Calculated properties

Formula & Symmetry & System & Method & Change in volume [%] \\
\hline
In$_{3}$Na$_{3}$SeS$_{5}$ & P31m & at a pressure of 0.5 GPa & HSE06 & -0.995 \\
BCl & P4$_{2}$/nmc & at a pressure of 1 GPa & HSE06+D3 & -12.10 \\
AlGaSc$_{2}$N$_{4}$ & P4/mmm & at a pressure of 7.5 GPa & HSE06 & -3.054 \\
ZnMgO$_{2}$ & P4/mmm & at a pressure of 15 GPa & r2SCAN & -6.887 \\
3R-molybdenum ditelluride & R3m & at a pressure of 6 GPa & r2SCAN+rVV10 & -10.55 \\
RhNa$_{2}$CsCl$_{6}$ & R$\bar{3}$ & at a pressure of 2 GPa & r2SCAN & -11.30 \\
Au$_{2}$TiHf & P4mm & at a pressure of 10 GPa & r2SCAN & -5.574 \\
MoV$_{4}$ & R$\bar{3}$m & at a pressure of 8 GPa & r2SCAN & -3.564 \\
Zn$_{3}$AuPt$_{2}$ & P4/mmm & at a pressure of 4.5 GPa & r2SCAN & -2.496 \\
Sr$_{4}$GeS$_{5}$ & I4 & at a pressure of 2 GPa & HSE06 & -3.771 \\
B$_{7}$N$_{5}$P$_{2}$ & I$\bar{4}$m2 & at a pressure of 5 GPa & r2SCAN & -1.663 \\
In$_{2}$YRbF$_{6}$ & R3 & at a pressure of 6 GPa & PBEsol & -19.83 \\
MgCuZnCdSe4 & I-4 & at 2 GPa & r2SCAN & -3.166 \\
Ir$_{2}$Ti$_{2}$Ca & I4/mmm & at a pressure of 2.5 GPa & r2SCAN & -1.747 \\
CaSnF6 & P312 & at 4 GPa & r2SCAN & -9.717 \\
SiSn & P$\bar{6}$m2 & at a pressure of 1.5 GPa & HSE06 & -2.191 \\
Ga$_{2}$AsSb & P3m1 & at a pressure of 2 GPa & r2SCAN & -3.116 \\
LiZn2ScSe4 & I-42m & at 1.5 GPa & r2SCAN & -2.872 \\
GaMg$_{3}$La$_{4}$ & R$\bar{3}$m & at a pressure of 3 GPa & r2SCAN & -6.843 \\
Al$_{2}$In$_{3}$AsSb$_{4}$ & R3m & at a pressure of 3 GPa & r2SCAN & -5.165 \\
Zn$_{5}$MgO$_{6}$ & P$\bar{3}$m1 & at a pressure of 12 GPa & r2SCAN & -5.488 \\
tetragonal Fe2B & I4/mcm & at 4 GPa & r2SCAN & -1.588 \\
trigonal barium disilicide & P$\bar{3}$m1 & at a pressure of 4 GPa & r2SCAN & -6.461 \\
Zr$_{3}$N$_{2}$ & R$\bar{3}$m & at a pressure of 4.5 GPa & r2SCAN & -2.162 \\
GaAlAsSb & P3m1 & at 8 GPa & r2SCAN & -9.599 \\
In$_{4}$AgNi & P4/mmm & at a pressure of 1.5 GPa & r2SCAN & -1.931 \\
Al$_{4}$Sb$_{3}$As & R$\bar{3}$m & at a pressure of 1.5 GPa & r2SCAN & -2.007 \\
In$_{2}$Te & R$\bar{3}$m & at a pressure of 6 GPa & r2SCAN & -13.86 \\
AlInSc$_{2}$N$_{4}$ & P3m1 & at a pressure of 12 GPa & r2SCAN & -10.98 \\
Al2PSb & R3m & at 1 GPa & r2SCAN & -1.409 \\
InGaAl2N4 & R-3m & at 5 GPa & r2SCAN & -1.959 \\
In2Ga2S3Se & P3m1 & at 1.5 GPa & HSE06+D3 & -5.086 \\